Calculated properties

polar orthorhombic (Pca21) HfO2 with La on 6.25% of the cation sites and Ta on 6.25% of the cation sites, (001)-oriented film at +2% epitaxial strain, biaxial, one Hf28La2Ta2O64 special quasirandom structure, uniform switching in which polar layers become spacers and vice versa by PBEsol (remark: the same calculation in r2SCAN+rVV10 missed its lab check; real films switch at far lower fields) -> homogeneous-switching coercive field from the path's steepest slope, forward 28.9 MV/cm, intrinsic coercive field for backward switching, from the steepest slope of the energy path 25.0 MV/cm
SiC (silicon carbide) (P6_3mc), Cr on Si's site at the C core of the basal 90° Shockley partial, 4H polytype, Burgers vector 1/3⟨1-100⟩, line along ⟨11-20⟩, glide plane (0001), core structure: glide set, with the single-period reconstruction, one defect per 12.3 Å of line by r²SCAN -> shortest bond length of Cr at the dislocation core in the 0 charge state 1.86 angstrom, q_Löwdin(Cr) at the dislocation core, defect charge q = 0 1.08 e, Hirshfeld magnetic moment of Cr at the dislocation core in charge state 0 2.00 Bohr magnetons, distance of the lowest-energy site from the dislocation core centre, charge state 0 1.5 angstrom, excess Voronoi cell volume in the defect-free core at its preferred segregation site (charge state 0) 2.7 %